Simulation summary

According to RPBE, Sc4In3N7 in C2/m has a calculated largest spacing between adjacent energy levels near the Fermi level of 1.453 eV and a calculated occupied-unoccupied gap of 1.453 eV.
According to MACE-MPA-0 (machine-learned potential), MoGeSi in Cmmm has an E_f of -0.30 eV/atom.
At the DFT (r2SCAN) level, the β-MoGe2(101) surface in I4/mmm (t_film = 6.2 Å) (remark: doubtful: it includes the strain energy of another functional's geometry) shows a surface formation energy of 1.73 J/m^2.
According to DFT (PBEsol), a (001) slab of CoPd (~9 Å thick ({311} of the parent cubic lattice), outermost Pd replaced by Pt) has a work function Φ of 5.39 eV.
At the AM05 level, ZnCd4S4Te in I-4m2 shows an E_f of -0.54 eV/atom.
According to DFT (PBE), the SnSiGe2(11-20) surface in R3m (4.1-Å-thick slab passivated with hydrogen) has an electron affinity χ of 2.87 eV.
According to vdW-DF-C09, oxygen on the nitrogen site (O_N) (site 5 of 8) in GeSi2N4 in Pm (1 of 16 replaced) (remark: doubtful: it includes the strain energy of another functional's geometry) has a substitutional energy of 0.10 eV.
According to PBE+D3, the LaB12(001) surface in Fm-3m (t_film = 7.6 Å) has a surface formation energy of 3.71 J/m^2.
According to PET-MAD-S 1.6 (machine-learned potential), AlGa7As4Sb4 in Pm has a bulk elastic modulus of 57 GPa.
At the DFT (PBEsol) level, the TiNbCN(110) surface in P4/mmm (t_film = 6.6 Å) shows a density of states N(E) averaged over approximately EF ± 0.2 eV of 0.406 states/eV per atom.
According to PET-OMat-S (machine-learned potential), tetragonal BaNi2As2 has an E_f of -0.64 eV/atom.
At the DFT (PBEsol) level, the NaAgO(110) surface in I4/mmm (t_film = 6.6 Å) shows an E_vac − E_VBM of 3.98 eV.
At the SevenNet-l3i5 (machine-learned potential) level, In2Sc2GaAlN6 in Cm shows a mean atomic volume of 13.8 Å^3/atom.
At the DFT (r2SCAN) level, A-type Lu2O3 shows a harmonic average of the effective mass of holes over crystal directions of 0.938 mₑ and a maximum zone-centre phonon frequency ω_max of the modelled cell of 627.3 1/cm.
At the DFT (r2SCAN) level, the Mg4ZnO5(100) surface in C2/m (t_film = 17.2 Å) shows an electron affinity χ of 3.83 eV.
According to DFT (PBEsol), the In4GaAlN6(010) surface in Cm (t_film = 10.2 Å) has an electron affinity χ of 4.55 eV.
At the DFT (PBEsol) level, the CrNbO4(100) surface in I-4m2 (t_film = 5.8 Å) shows a work function Φ of 4.43 eV.
According to HSE03, the (110) surface of zinc-blende AlP in F-43m (9.7 Å film) has a calculated band gap of 1.57 eV. Measurements on bulk AlP (F-43m) find a band gap of 2.49 eV (300 K, indirect).
At the PBE+D3(BJ) level, neutral aluminum on the gallium site (Al_Ga) (next to 3 As and 1 P) in Ga2AlP2As in P3m1 (relative to the pure elements, supercell of 24 atoms) shows an E_f of -0.27 eV.
At the PBE+D3(BJ) level, CuAu-ordered InGaSb2 in P-4m2 shows a calculated band gap of 0.00 eV. In experiments on Ga0.5In0.5Sb (alloy, F-43m), the band gap is 0.34 eV.
According to DFT (PBEsol), SnGe in Imm2 has a calculated band gap of 0.00 eV.
At the DFT (PBEsol) level, Si3GeC2 in P21 shows a mean atomic volume of 14.3 Å^3/atom.
According to DFT (PBEsol), neutral silicon on the zinc site (Si_Zn) in Sc2ZnSiO6 in P21/c (relative to the pure elements, supercell of 40 atoms) has an E_f of 3.06 eV.
According to PBE0@PBE, a free-standing 2D crystal of SnGeSe2 in Pmc21 (1-layer slab) has a calculated minimum vertical band gap of 2.339 eV.